Computed values

[HSE06] Cu2HfS3 (P21/m): enthalpy of formation = -1.05 eV per atom
[r2SCAN] VCo3 (Pm-3m), Cr substituting for V, 1 in 8: electronic density of states near the Fermi level (within about 0.4 eV) = 0.824 states/eV per atom
[SOGGA] O3-LiMoO2(10-10) surface, 8.0 Å thick layer (remark: doubtful: it includes the strain energy of another functional's geometry): E_surf = 1.93 J/m^2
[PBEsol] Zn5STe4 (Cm): calculated max. energy gap near EF = 0.942 eV, calculated energy gap between occupied and unoccupied states = 0.942 eV
[PBEsol] Rh2PtIn (I4/mmm): lowest zone-center optical phonon frequency (negative if imaginary) = 121.7 1/cm
[r2SCAN] HfPt2S3Se3, arsenic at the sulfur position (As_S) (site 2 of 3) in a sheet, sublattice concentration 1/9 (remark: doubtful): workfunction = 5.85 eV
[HSE06] HfZr4Zn (P4/mmm), (101) surface, 12.2 Å film: electronic density of states near the Fermi level (within about 0.2 eV) = 0.926 states/eV per atom
[HSE12] Mg2Ga (R32), (10-10) surface, 9.2 Å film (remark: doubtful: it includes the strain energy of another functional's geometry): E_surf = 0.70 J/m^2
[SevenNet-l3i5 (machine-learned potential)] InTeS2 (R-3m): V/N = 26.4 Å^3/atom
[r2SCAN] V5Mn6Al (Immm), neutral Mn vacancy (next to 2 Al, 6 Mn and 6 V), 24-atom cell (remark: doubtful): average nearest-neighbor outward relaxation at the defect site = -0.008 Å, maximum displacement of a host atom from its unrelaxed position = 0.121 Å
[r2SCAN+rVV10] La2Ni4P3 (I-4m2), (100) surface, 3.9 Å film: workfunction = 3.84 eV
[r2SCAN] AgIn4(110) surface (I4/mmm), 4.6 Å thick layer: workfunction = 4.07 eV
[r2SCAN] FeCo5 (P-62m): electronic density of states near the Fermi level (within about 0.2 eV) = 0.966 states/eV per atom, electron spin polarization in an energy window around EF = -74.74 %, largest on-site spin moment = 2.736 μ_B
[PBEsol] In8Al, thin (100)-oriented layer, thickness of about 10 Å, with substitution of the outermost In by Ga: calculated VBM–CBM gap = 0.00 eV
[PBEsol] Ca3Mg4La (P4/mmm), neutral Mg vacancy (next to 4 Ca and 4 La), 32-atom cell: electronic density of states near the Fermi level (within about 0.4 eV) = 0.976 states/eV per atom
[WC] Na5GaGe2(100) surface (P2_1/m), 11.1 Å thick layer: workfunction = 1.99 eV